{"formula": "monoclinic C12H6O2S2", "sg": "P2_1/c", "xc": "r²SCAN+rVV10", "first-neighbor distance r(C–H) [Å]": 1.08, "nearest-neighbour spacing d(C–C) [Å]": 1.36, "first-neighbor distance r(C–O) [Å]": 1.36, "first-neighbor distance r(C–S) [Å]": 1.71}
{"formula": "rhombohedral U3NiCs2O12", "sg": "R-3m", "xc": "r²SCAN+U", "first-neighbor distance r(Ni–O) [Å]": 1.86, "first-neighbor distance r(U–O) [Å]": 1.98, "first-neighbor distance r(Cs–O) [Å]": 3.25}
{"formula": "Ba2In2Sn5", "sg": "P4/mmm", "xc": "r2SCAN", "nearest-neighbour spacing d(In–In) [Å]": 2.82, "first-neighbor distance r(In–Sn) [Å]": 3.00, "first-neighbor distance r(Ba–Sn) [Å]": 3.55, "first-neighbor distance r(Ba–In) [Å]": 3.82}
{"formula": "monoclinic ZnBa2SbAs", "sg": "P2_1/m", "xc": "r²SCAN+rVV10", "first-neighbor distance r(Zn–As) [Å]": 2.35, "first-neighbor distance r(Zn–Sb) [Å]": 2.71, "first-neighbor distance r(Ba–As) [Å]": 3.11}
{"formula": "PuFe2Si2", "sg": "C2/m", "xc": "r2SCAN", "first-neighbor distance r(Fe–Si) [Å]": 2.36, "first-neighbor distance r(Pu–Si) [Å]": 3.05}
{"formula": "tetragonal PdLaSi", "sg": "I4_1md", "xc": "r2SCAN", "first-neighbor distance r(Pd–Si) [Å]": 2.46, "first-neighbor distance r(La–Pd) [Å]": 3.22}
{"formula": "trigonal MoVNb4", "sg": "P-3m1", "xc": "r2SCAN", "first-neighbor distance r(Nb–V) [Å]": 2.77, "first-neighbor distance r(Nb–Mo) [Å]": 2.78}
{"formula": "Ca3Ag3Zn", "sg": "C2/m", "xc": "r2SCAN", "first-neighbor distance r(Ag–Zn) [Å]": 2.59, "nearest-neighbour spacing d(Ag–Ag) [Å]": 2.79, "first-neighbor distance r(Ca–Ag) [Å]": 3.14}
{"formula": "Ba7Zr(BO3)6", "sg": "R-3", "xc": "r2SCAN", "first-neighbor distance r(B–O) [Å]": 1.37, "first-neighbor distance r(Zr–O) [Å]": 2.10, "first-neighbor distance r(Ba–O) [Å]": 2.61}
{"formula": "tetragonal V4Ce3CaO16", "sg": "P-4m2", "xc": "r²SCAN+U", "first-neighbor distance r(V–O) [Å]": 1.69, "first-neighbor distance r(Ce–O) [Å]": 2.36, "first-neighbor distance r(Ca–O) [Å]": 2.40}
{"formula": "rhombohedral Y3La5As8", "sg": "R-3m", "xc": "r²SCAN+rVV10", "first-neighbor distance r(Y–As) [Å]": 2.96, "first-neighbor distance r(La–As) [Å]": 3.02}
{"formula": "triclinic C12H9BrN2", "sg": "P-1", "xc": "r²SCAN+rVV10", "first-neighbor distance r(H–N) [Å]": 1.05, "first-neighbor distance r(C–H) [Å]": 1.08, "first-neighbor distance r(C–N) [Å]": 1.31, "nearest-neighbour spacing d(C–C) [Å]": 1.37, "first-neighbor distance r(H–Br) [Å]": 2.11}
{"formula": "NbMoRhIr", "sg": "Pmmm", "xc": "r2SCAN", "first-neighbor distance r(Mo–Ir) [Å]": 2.77, "first-neighbor distance r(Nb–Rh) [Å]": 2.77}
{"formula": "triclinic C12H12Cl4N2Pd", "sg": "P-1", "xc": "r²SCAN+rVV10", "first-neighbor distance r(N–H) [Å]": 1.03, "first-neighbor distance r(H–C) [Å]": 1.08, "nearest-neighbour spacing d(C–C) [Å]": 1.35, "first-neighbor distance r(Pd–Cl) [Å]": 2.32}
{"formula": "Sr3LaAl3TaO12", "sg": "Cmmm", "xc": "r2SCAN", "first-neighbor distance r(Al–O) [Å]": 1.88, "first-neighbor distance r(Ta–O) [Å]": 1.94, "first-neighbor distance r(La–O) [Å]": 2.62, "first-neighbor distance r(Sr–O) [Å]": 2.64}
{"formula": "tetragonal CuAg2PTe4", "sg": "I-4", "xc": "r²SCAN+rVV10", "first-neighbor distance r(P–Te) [Å]": 2.52, "first-neighbor distance r(Cu–Te) [Å]": 2.53, "first-neighbor distance r(Ag–Te) [Å]": 2.73}
{"formula": "dyscrasite (Ag3Sb)", "sg": "Pmm2", "xc": "r2SCAN", "nearest-neighbour spacing d(Ag–Ag) [Å]": 2.89, "first-neighbor distance r(Ag–Sb) [Å]": 2.95}
{"formula": "monoclinic ScHgCsI6", "sg": "C2", "xc": "r²SCAN+rVV10", "first-neighbor distance r(Hg–I) [Å]": 2.73, "first-neighbor distance r(Sc–I) [Å]": 2.82, "first-neighbor distance r(Cs–I) [Å]": 3.74}
{"formula": "monoclinic BiTl2CsF6", "sg": "P2_1/c", "xc": "r2SCAN", "first-neighbor distance r(Bi–F) [Å]": 2.27, "first-neighbor distance r(Tl–F) [Å]": 2.68, "first-neighbor distance r(Cs–F) [Å]": 2.91}
{"formula": "monoclinic V3IrO9", "sg": "C2/c", "xc": "r²SCAN+U", "first-neighbor distance r(V–O) [Å]": 1.67, "first-neighbor distance r(Ir–O) [Å]": 1.98}
{"formula": "orthorhombic Au2Ag3Zr2", "sg": "Cmmm", "xc": "r2SCAN", "nearest-neighbour spacing d(Ag–Ag) [Å]": 2.74, "nearest-neighbour spacing d(Au–Au) [Å]": 2.76, "first-neighbor distance r(Zr–Au) [Å]": 2.91}
{"formula": "orthorhombic InAuPtRh", "sg": "Pmmm", "xc": "r2SCAN", "first-neighbor distance r(Pt–Au) [Å]": 2.80, "first-neighbor distance r(Rh–In) [Å]": 2.80}
{"formula": "monoclinic Cr2TiP3", "sg": "Pm", "xc": "r2SCAN", "first-neighbor distance r(Cr–P) [Å]": 2.37, "first-neighbor distance r(Ti–P) [Å]": 2.47}
{"formula": "Mg4Rh5Sn", "sg": "P4/mmm", "xc": "r2SCAN", "first-neighbor distance r(Mg–Rh) [Å]": 2.66, "first-neighbor distance r(Rh–Sn) [Å]": 2.70}